TeO2 (tellurium dioxide) in No. 13; r2SCAN+rVV10; net magnetic moment μ: 0.00 μ_B/atom
Cu(NO3)2 (copper(II) nitrate) in No. 148, (11-20) slab; r2SCAN+U+rVV10 (remark: may be polar); γ_surf: 0.43 J/m2
Cu5TeS3 in No. 62; DFT (r2SCAN); ΔE_f: -0.19 eV per atom
LiNa3Si3B9 in No. 166; r2SCAN+rVV10; mass per unit volume: 2.12 g/cm^3; E_hull (compound itself excluded from the hull): 27 meV/atom; cohesive energy of the solid: 4.89 eV per atom
Y8As9S7 in No. 6; DFT (r2SCAN); G: 53 GPa; Young's modulus (Y): 131 GPa
SnHf3N2 in No. 187; DFT (r2SCAN); mass per unit volume: 12.72 g/cm^3; cohesive energy of the solid: 6.64 eV per atom; DOS(E_F): 0.262 per eV per atom
Cd (cadmium) in No. 194; r2SCAN+rVV10; compression modulus: 56 GPa; vs measured: Cd (hcp, P63/mmc): bulk modulus 46.7 GPa
Sc2C (discandium carbide) in No. 164, (01-12) slab; DFT (PBEsol); work function Φ: 3.12 eV